Simulation summary

Within PBEsol, Ni<sub>2</sub>Nb in Immm is found to have a formation energy of -0.3 eV/atom.

molybdenum mononitride (MoN) in P6<sub>3</sub>/mmc (under an applied pressure of 6 GPa) was studied in r²SCAN, where its resistivity from phonons at 300 K (in the basal plane) equals 12.14 μΩ cm, its resistivity from phonons at 300 K (along c) equals 50.75 μΩ cm, its electron-phonon coupling constant λ equals 0.687 and its electrons' mean free path at 300 K equals 5.093 nm.

Within HSE06+D3(BJ), GaIn<sub>5</sub>Se<sub>3</sub>S<sub>3</sub> in P3m1 is found to have a computed band gap of 1.4 eV.

Cu<sub>4</sub>W in R-3m was studied in EAM (force field) (remark: without LO-TO splitting), where its highest zone-center phonon frequency equals 244 cm-1.